Calculated properties

According to DFT (r2SCAN), an added Sn atom in a-Al<sub>2</sub>O<sub>3</sub> (charge state q = +2, lowest-energy site per supercell, averaged over supercells) (remark: this method missed its lab check; a learned potential made the glass) has a distance between Sn and the closest atom of 2.06 Å.

According to DFT (r2SCAN), Ge-site Sn at a perfect (undissociated) screw dislocation in Ge (space group #227) (Burgers vector 1/2⟨110⟩, line along ⟨110⟩, core structure: glide set, reconstructed with a double period, one defect per 16.1 Å of line) has a d<sub>NN</sub>(Sn) at the dislocation core, q = 0 of 2.6 Å, a net atomic charge of Sn at the dislocation core from Löwdin population analysis, charge state 0 of 0.24 e, a distance r from the core center, most stable site, charge state 0 of 2.9 Å and a ΔV/V (Voronoi) of its most favorable site in the clean core (q = 0) of 5.4 %.

According to DFT (r2SCAN), an extra Sn atom in organosilicate glass (SiCOH) with two methyl groups to three Si (charge +1, mean over cells' lowest sites) (remark: this method missed its lab check; the glass is a bond-switching model) has a distance between Sn and the closest atom of 2.51 Å.

According to DFT (r2SCAN), Sn_Al at the (110) APB in AlAs (space group #216) (laterally displaced from the ideal structure, net charge +1 e (e > 0)) has a d<sub>NN</sub>(Sn), site closest to fault plane of 2.604 Å and a d<sub>NN</sub>(Sn) far from the fault of 2.598 Å.

According to DFT (r2SCAN), Sn substituting for Si at the 30° Shockley partial in Si (space group #227) (Burgers vector 1/6⟨112⟩, line along ⟨110⟩, glide plane (111), core structure: glide set, with its core atoms paired along the line, one defect per 15.4 Å of line) has a nearest-neighbour distance of Sn in the bulk, charge state 0 of 2.53 Å, a Löwdin atomic charge on Sn in the bulk (q = 0) of 0.17 e and a relaxation volume Ω<sub>rel</sub> in the bulk for charge state 0 of 11.8 Å3.

At the DFT (r2SCAN) level, tin on the gallium sublattice at the Ga-core Lomer dislocation in GaP (space group #216) (Burgers vector 1/2⟨110⟩, line along ⟨110⟩, glide plane (001), core structure: 5/7 ring, one defect per 15.4 Å of line) (remark: the crystal between the cell's cores is strongly sheared) shows a nearest-neighbour distance of Sn in the bulk, charge state +1 of 2.5 Å and a Löwdin atomic charge on Sn in the bulk (q = +1) of 0.58 e.

At the DFT (PBEsol) level, substitutional Sn on the Ta site at the 1/2⟨111⟩ screw dislocation in Ta (space group #229) (Burgers vector b = 1/2⟨111⟩, ξ = ⟨111⟩, linear defect density of 1 per 8.5 Å) shows a nearest-neighbor distance of Sn in the bulk of 2.88 Å and a Löwdin partial charge of Sn in bulk material of -0.32 e.

According to DFT (r2SCAN), Sn substituting for Ga at an a-type threading edge dislocation (TED) in GaN (space group #186) (Burgers vector 1/3⟨11-20⟩, line along [0001], glide plane (1-100), core structure: 5/7 ring, one defect per 10.4 Å of line) has a nearest-neighbour distance of Sn in the bulk, charge state +1 of 2.04 Å and a Löwdin atomic charge on Sn in the bulk (q = +1) of 1.46 e.

At the DFT (r2SCAN) level, an extra Sn atom in hydrogenated amorphous silicon carbonitride (SiCN:H) with 39% H (charge 0, mean over cells' lowest sites) (remark: this method missed its lab check; the glass is a bond-switching model) shows a distance between Sn and the closest atom of 2.09 Å.

According to DFT (r2SCAN), Sn_C at the 60° perfect dislocation in C (space group #227) (Burgers vector 1/2⟨110⟩, line along ⟨110⟩, glide plane (111), core structure: glide set, with a 5/7 ring and its core atoms paired along the line, one defect per 10.1 Å of line) has a nearest-neighbour distance of Sn in the bulk, charge state 0 of 1.88 Å, a Löwdin atomic charge on Sn in the bulk (q = 0) of 1.38 e and a relaxation volume Ω<sub>rel</sub> in the bulk for charge state 0 of 17.1 Å3.

At the DFT (PBEsol) level, Sn on Rh's site at the 1/2⟨110⟩ 60° dislocation in Rh (space group Fm-3m) (Burgers vector 1/2⟨110⟩, line along ⟨110⟩, glide plane (111), one defect per 8.0 Å of line) shows a d<sub>NN</sub>(Sn) at the dislocation core of 2.63 Å, a Löwdin atomic charge of Sn at the dislocation core of -0.21 e, a separation between the most favourable binding site and the centre of the dislocation core of 3.0 Å and an excess Voronoi volume of the lowest-energy site, evaluated in the undecorated dislocation core of 7.3 %.

According to DFT (PBEsol), Sn_Ru at a basal <a>-type edge dislocation in Ru (space group #194) (b = 1/3⟨11-20⟩, ξ ∥ ⟨1-100⟩, gliding on (0001), periodic images of the defect 9.3 Å apart along the line) has a d<sub>NN</sub>(Sn) at the dislocation core of 2.58 Å, a Löwdin atomic charge of Sn at the dislocation core of -0.30 e, a separation between the most favourable binding site and the centre of the dislocation core of 1.8 Å and an excess Voronoi volume of the lowest-energy site, evaluated in the undecorated dislocation core of 8.9 %.

According to DFT (r2SCAN), amorphous SiOₓ (x = 1.5) containing one interstitial Sn atom (charge state q = +2, lowest-energy site per supercell, averaged over supercells) (remark: this method missed its lab check; the glass is a bond-switching model) has a distance between Sn and the closest atom of 2.30 Å.

According to DFT (r2SCAN), tin on a titanium site at an I2-type (0001) stacking fault in Ti (space group #194) (remark: this method probably overstates the magnetism) has a d<sub>NN</sub>(Sn), site closest to fault plane of 2.933 Å, a d<sub>NN</sub>(Sn) far from the fault of 2.912 Å and a relaxation volume at a bulk-like site far from the fault plane of 3.3 Å3.